compound  symmetry  case  method  work function [eV]
Mg₄La₅Al  P4/mmm, No. 123  (110) slab, 5.5 Å film  BLYP  1.8
kotulskite (palladium monotelluride)  P6₃/mmc, No. 194  (101̄0) slab, 3.6 Å film  r²SCAN  4.8